Simulation summary

1. Al7BN8 (#8), Mo_{Al}, alloy with ordered site occupancy, 4b crystallographic site with 4 adjacent nitrogen atoms, 1.90 Å away on average: DD-RSH-CAM (remark: a further charge may be stable) most positive thermodynamically stable charge state 3 e
2. rutile MgF2, P_{F}: r2SCAN with HSE06 band edges (remark: a further charge may be stable) most positive thermodynamically stable charge state 4 e, lowest stable charge state -2 e
3. MgAl2O4 spinel, C_{Al}: HSE06 (remark: a further charge may be stable; this method missed its lab check) most positive thermodynamically stable charge state 1 e, lowest stable charge state -1 e
4. rhombohedral YOF (R-3m), Mo on Y's site: HSE06 most positive thermodynamically stable charge state 3 e
5. GaN, O_{i}: HSE06 (remark: a lower state may be missing; this method missed its lab check) most positive thermodynamically stable charge state 1 e, lowest stable charge state -2 e
6. cuprite (Cu2O), Fe_{i}: HSE06 (remark: a lower state may be missing; the guest may have taken a host atom's site; a further charge may be stable; this method missed its lab check) most positive thermodynamically stable charge state 2 e
7. GeSi3 (#115), Mg_{i}, alloy with ordered site occupancies: DD-RSH-CAM (remark: a lower state may be missing; a further charge may be stable; this method missed its lab check) most positive thermodynamically stable charge state 2 e, lowest stable charge state 0.00 e
8. Sb on Mo's site in free-standing monolayer 2H-MoSe2: dielectric-dependent range-separated hybrid r2SCAN maximum stable defect charge q_max 1 e, most negative stable charge state -1 e
9. orthorhombic SrBi2Ta2O9 (#36), Hf_{Bi}: r2SCAN with HSE06 band edges (remark: a further charge may be stable; this method missed its lab check) most positive thermodynamically stable charge state 1 e, lowest stable charge state 0.00 e
10. HfZrO4 (#65), Au_{Zr}: DD-RSH-CAM (remark: a further charge may be stable) most positive thermodynamically stable charge state 1 e, lowest stable charge state -3 e
11. Ge, Cu_{i}: r2SCAN with HSE06 band edges (remark: a lower state may be missing; this method missed its lab check) most positive thermodynamically stable charge state 1 e, lowest stable charge state 0.00 e
12. rutile SnO2 (P42/mnm), Er on Sn's site: HSE06 (remark: a lower state may be missing; a charge may not be stable; the carriers may be the host's own; a further charge may be stable; not checked against measurements) most positive thermodynamically stable charge state 1 e